Task: estimate the derived from HSE06, and from the study of self-trapping (r²SCAN, with the carrier's self-interaction removed), with any spin-orbit correction result for Ga(OH)2F in No. 14.
Answer: calculated band gap (including any spin-orbit correction) minus the self-trapped hole level depth 2.20 eV

Task: estimate the DFT (r2SCAN) result for SmScSeS2(1 1 2) surface in No. 33.
Answer: E_surf 0.73 J/m²